DFT results

Crystal & Symmetry & Case & Theory & Remark & Result \\
\hline
Bi2Se3O10 & C2/c & In substituting for Se (4-fold site), 1 in 6 & HSE06 & doubtful: it includes the strain energy of another functional's geometry & substitution energy 1.8 eV \\
Ba3NbCr2O9 & P-3m1 & neutral Ba vacancy (site 2 of 2), 30-atom cell, from the pure elements & r2SCAN & doubtful & E_f 8.1 eV \\
tetragonal GaCoFe & I4mm, #107 & neutral Fe on the Co site, 27-atom cell & HSE06 & - & electronic DOS in a window of about ±0.4 eV centered on the Fermi energy 0.325 states/eV per atom; spin polarisation in the vicinity of the Fermi level -43.45 %; total magnetic moment per cell 41.99 μB; highest spin moment of any atom 3.070 μB \\
ScSbSe2Te & P1 & Mg substituting for Sb (next to 6 Se), 1 in 6 & PET-OMat-S+D3(BJ) (machine-learned potential) & - & substitution energy -1.9 eV \\